With GGA-PBE, we obtain for CuGa2Al3O8 in Cm, monoclinic (+1.12% shear deformation between [001] and [010]) (remark: doubtful: the gap is so narrow that the bands may be crossed or inverted) a calculated direct gap Eg,dir of 0.029 eV.
Calculations on La2YScO6 in Pm, monoclinic with B3LYP yield a calculated energy gap of 5.21 eV.
With GFN1-xTB (tight binding), we obtain for CuAg3Cl4 in P-43m, cubic (remark: without LO-TO splitting) a highest phonon wavenumber at q = 0 (without LO–TO splitting) of 246 cm-1.
Calculations on Ga2Al2N3P in Pmm2, orthorhombic with PET-OMAD-S (machine-learned potential) yield a lowest Γ-point phonon frequency excluding acoustic modes (imaginary reported as negative) of 111.4 cm-1.
Calculations on TaWMoAl in F-43m with GGA-PBE yield a formation energy per atom of 0.07 eV atom⁻¹.
Calculations on Sc4CuAgAl2 in P4/mmm, tetragonal (under biaxial strain of +2% in the (001) plane) with LDA yield a calculated energy gap of 0.00 eV.
In experiments on TiO2 (P42/mnm), the highest zone-centre phonon is 826 cm⁻¹ (rutile, B2g, highest Raman-active mode). Calculations on rutile titania with GGA-PBEsol (remark: doubtful; without LO-TO splitting) yield a highest phonon wavenumber at q = 0 (without LO–TO splitting) of 794 cm-1.
With SevenNet-0 (machine-learned potential), we obtain for lead scandium tantalate in P4/mmm, tetragonal (at 2 GPa) a mean atomic volume of 13.6 Å3/atom.
Calculations on ordered Ge0.125Si0.875 in P-43m, cubic with GGA-PBEsol yield a formation energy per atom of 0.01 eV atom⁻¹.
With LDA, we obtain for SnSi2Ge3 in Imm2, orthorhombic (uniaxial strain ε = -3% along [010]) a lowest Γ-point phonon frequency excluding acoustic modes (imaginary reported as negative) of 59.56 cm-1.
With HSE06@PBE, we obtain for a 2D sheet of Sn3S4Se2 a calculated direct gap Eg,dir of 1.759 eV.
Calculations on In4Ga2P5As in Pm, monoclinic (under biaxial strain of -2% in the (100) plane) with HSE06@PBE yield a calculated energy gap of 1.04 eV.
Calculations on AuLiAl4 in Cccm, orthorhombic with GGA-PBEsol yield a calculated density of 5.374 g cm⁻³, a nearest-neighbor distance averaged over all atoms of 2.599 Å, an a-axis length of 4.948 Å, a b-axis lattice constant of 8.898 Å, a unit-cell edge length c of 8.753 Å and a mean bond length between the Li site and its 10 nearest neighbours of 2.624 Å.
Calculations on ordered Ge0.875Sn0.125 in P3m1, trigonal (under biaxial strain of +1% in the (0001) plane) with GFN1-xTB (tight binding) yield a mean atomic volume of 25.5 Å3/atom.
With revPBE, we obtain for a sheet of WS2 (+2% biaxial strain in its plane) (remark: without LO-TO splitting) a highest phonon wavenumber at q = 0 (without LO–TO splitting) of 412 cm-1.
With MACE-MPA-0 (machine-learned potential), we obtain for NiAs-type NiBi in P63/mmc (+1.6% biaxial strain in the (11-20) plane) a strain energy per atom of 4.143 meV per atom and a mean biaxial stress (tension positive) of 2.032 GPa.